DFT results

compound & symmetry & system & method & remark & result \\
\hline
orthorhombic Pd$_{2}$YSi & Pnma, no. 62 & r2SCAN-relaxed structure, c < b < a & HSE06 + Boltzmann transport with a constant mean free path & the same calculation in r2SCAN missed its lab check; so anisotropic that a polycrystal's value can lie far from the mean & 295 K Hall concentration (unsigned, from the mean Hall coefficient) 2.06 ×10²² cm⁻³; carrier Hall mobility normalised to a mean free path of 1 nm at 295 K 0.973 cm²/(V s) \\
the gas-phase reaction InCl2(NMe2) → InHCl2 + MeN=CH2 & - & - & r²SCAN-D4//PBE0-D3(BJ) & not checked against measurements & ΔH$_{rxn}$ at 298 K 95.9 kJ/mol \\
fluorosilicate glass (SiOF) with 7% F (modelled as Si36F8O68) & - & reaction Si-O + H2 → Si-H + H-O of one molecule with one Si-O bond, at one 1.62 Å bond picked as typical, with the attacked Si bonded to 4 O, and the leaving O to 2 Si at an angle of 128° to the bond & PBE0-D3(BJ) on r²SCAN+rVV10 geometries & barely checked against measurements; the glass is a bond-switching model; probably about 0.2 eV too low, to judge by coupled cluster on molecules; a higher saddle may lie on the way & saddle-point energy (isolated molecule + pristine glass taken as zero) 2.64 eV; E$_{act}$ with respect to the molecule's most favorable state next to the bond 2.79 eV \\
a-SiO$_{2}$ with an OH site density of 4.1 sites/nm² & - & reaction O-H* + ZnEt2 → O-ZnEt* + C2H6 (ZnEt2 = diethylzinc) at a full inhibitor layer of (dimethylamino)trimethylsilane (bound by SiMe3(NMe2) + H* → SiC3H9* + C2H7N; 2.8 per nm²), less one molecule per cell,, 1.45 nm² of surface per supercell & optB88-vdW//r²SCAN+rVV10 & not checked against measurements; one patch of a glass that a learned potential made; the slab has a lower form & apparent activation energy relative to the separated reactants 0.10 eV; energy barrier with respect to the adsorbed state 1.00 eV; energy of the adsorbed products relative to the separated reactants -1.76 eV; reaction energy to the fully separated products, referenced to the separated reactants -1.37 eV \\